Calculated properties

Crystal & Symmetry & System & Functional & Energy of the cheapest swap of Au and Cs [eV] \\
\hline
CsAuIn$_2$S$_4$ & P-3m1, no. 164 & elements: Au and Cs & r2SCAN+rVV10 & 1.06 \\